Calculated properties

formula; space group; method; remark; share of the lattice thermal conductivity that is tunnelling between modes at 300 K by the Boltzmann equation in r2SCAN [%]; ratio of the best direction's lattice thermal conductivity to the worst's at 300 K by the Boltzmann equation in r2SCAN; lattice thermal conductivity in its worst direction at 300 K by the Boltzmann equation in r2SCAN [W/(m K)]; mean width of the phonons, as a share of their frequency, at 300 K by the Boltzmann equation in r2SCAN [%]; mean lattice thermal conductivity at 300 K by the Boltzmann equation in r2SCAN [W/(m K)]
Si2Te3; #15; Boltzmann equation in r²SCAN+rVV10; relaxed again to an a axis 8% shorter than its try's; 2.00; 10.56; 0.57; 1.00; 2.42